r2SCANh run on CaHg₇Zn₈S₁₆ (space group P1) finished: net spin moment = 0.0 μB per atom
HSE06 run on K₂CdSiS₄ (space group C2) finished: theoretical band gap = 3.8 eV
r2SCAN+rVV10 run on Cu₂InAlTe₄ (space group I4̄), neutral vacant Te site finished: vacancy-induced change in total magnetic moment = 0.00 Bohr magnetons
HSE06 with spin-orbit coupling where it matters, averaged at 300 K, over all directions run on Cu₂HgSiSeS₃ (space group Cm) finished: direction-averaged hole mass from HSE06 = 0.65 m_e
a constant relaxation time in r2SCAN with spin-orbit coupling run on FeSbSe (space group P2₁/c), temperature: 300, doping: 20 finished: Seebeck coefficient at 300 K and an electron concentration of 10²⁰ cm⁻³ in the constant relaxation time approximation = -336 uV/K, S (p-type, 10²⁰ cm⁻³, 300 K, constant τ) = 274 uV/K
r2SCAN run on Ba₅Ge₂N₆ (space group P2₁2₁2₁) finished: bulk modulus = 63 GPa
r2SCAN run on Ti3IrO (space group Cmcm), (150) surface finished: surface energy per unit area = 2.1 J m⁻²
r2SCAN+rVV10 run on Ba2Mg15Al2 (space group R-3m), (11-20) surface finished: surface energy per unit area = 0.8 J m⁻²
r2SCAN run on Mg₃BN₃ (space group P6₃/mmc), C at an interstitial site finished: binding energy for single-C insertion = -3.95 eV, volume change on inserting one C atom = 13.5 Å3, change in the cell's net magnetic moment due to a single carbon interstitial = 2 Bohr magnetons
r2SCAN run on Ti3CN2 (space group Immm), (010) surface finished: CO adsorption energy (r2SCAN) = -0.68 eV
r2SCAN run on ZrFe₃Ge₂ (space group P6₃/mmc) finished: site magnetic moment (max.) = 2.82 Bohr magnetons, saturation magnetic polarisation Js = 0.00 T, magnitude of the spin polarisation P at the Fermi energy = 0.00 %, energetic preference for ferromagnetism over the lowest-lying alternative ordering = -52 meV per magnetic atom
r2SCAN run on (110) Na₂Te₂O₅ surface (space group C2/c) (remark: perhaps lowered by a distortion) finished: surface energy per unit area = 0.3 J m⁻²